Computed values

[TM] ZnCa(11-20) surface (R-3m), 10.9 Å thin film (remark: doubtful: it includes the strain energy of another functional's geometry): surface energy = 0.89 J/m²
[PET-MAD-S 1.6 (machine-learned potential)] rubidium tetrabromoaurate(001) surface (P21/c), 8.7 Å thin film: surface energy = 0.11 J/m²
[HSE06] Ti4CO5 (C2/m), (100) surface, 18.3 Å film (remark: doubtful: it includes the strain energy of another functional's geometry): surface energy = 0.68 J/m²
[r2SCAN] Ag2Pt(100) surface (P2/m), 6.9 Å thin film: surface energy = 1.10 J/m²